{"formula": "ZrSn2Se4Te2", "sg": "P3m1", "case": "+0.75% biaxial strain in the (0001) plane", "xc": "r2SCAN+rVV10", "computed band gap Eg [eV]": 0.00}
{"formula": "trigonal CoNiCuAl₂", "sg": "P3m1, #156", "xc": "r2SCAN-L", "computed band gap Eg [eV]": 0.00}
{"formula": "VNi6Bi", "sg": "P4/mmm", "case": "-3% biaxial strain in the (001) plane, other dimensions held", "xc": "SevenNet-0 (machine-learned potential)", "remark": "without LO-TO splitting", "highest Γ-point phonon frequency [cm-1]": 289}
{"formula": "CuIn2SnBi", "sg": "P3m1", "xc": "rVV10", "mean atomic volume [Å^3/atom]": 27.4}